formula & case & theory & remark & result \\
\hline
reaction Sc(Me-amd)* + H* → Sc* + HMe-amd* on Sc/Si-terminated ScSi(010) (axes c < a < b) & HMe-amd: N,N'-dimethylacetamidine, Me-amd: N,N'-dimethylacetamidinate & rev-vdW-DF2 & the program warned about an electronic state & Sc–N distance in the transition state, breaking bond 3.95 Å; dTS(N-H), forming bond 1.42 Å; absolute value of the transition-state imaginary frequency, frozen slab 1118 cm^-1; net Bader charge on the adsorbate in the activated complex -0.54 e; ZPE correction to Ea,fwd 0.02 eV \\
reaction Sc(Me-amd)* → Sc* + Me-amd* on Al/Sc-terminated Al3Sc(111) & Me-amd: N,N'-dimethylacetamidinate & rev-vdW-DF2 & - & Sc–N distance in the transition state, breaking bond 2.86 Å; absolute value of the transition-state imaginary frequency, frozen slab 83 cm^-1; net Bader charge on the adsorbate in the activated complex -0.05 e; ZPE correction to Ea,fwd -0.02 eV \\